First-principles data

transition-state theory on rev-vdW-DF2//r2SCAN+rVV10 (no better than guessing on published processes) gives the initial uptake of HfI4 after the inhibitor butanethiol (100 Pa; a layer with a one-molecule gap in each cell wherever it stays) on clean Cu(111) vs. amorphous HfO$_2$ with 6.7 OH/nm² (p$_{precursor}$ = 10 Pa) (remark: this method missed its lab check on sticking probabilities; first steps on ideal surfaces, not a film's selectivity; one patch of a glass that a learned potential made; the limits are for a further step that takes 1 s or no time; this approach missed its lab check on selectivity; uptake on Cu(111) is rough; uptake on HfO2 is rough) a lower limit of log10 of the uptake rate on Cu(111) over that on HfO2 (150 °C) of -19.5, a lower limit of log10 of the uptake rate on Cu(111) over that on HfO2 (250 °C) of -19.0, a upper limit of log10 of the uptake rate on Cu(111) over that on HfO2 (150 °C) of -16.0 and a upper limit of log10 of the uptake rate on Cu(111) over that on HfO2 (250 °C) of -14.0.